Computed values

Task: estimate the PBEsol+DMFT result for V3Hg in Pm-3n.
Answer: calculated energy gap 0.00 eV

Q: What does DFT-HSE06 give for W2Mo2Te5SSe2 in Pm?
A: The calculated energy gap is 1.18 eV.

Q: What does DFT-HSE06 give for Sr4PN3 in Cm?
A: The calculated energy gap is 0.00 eV.

Q: What does HISS give for TaTiSi4 in Cm?
A: The calculated energy gap is 0.00 eV.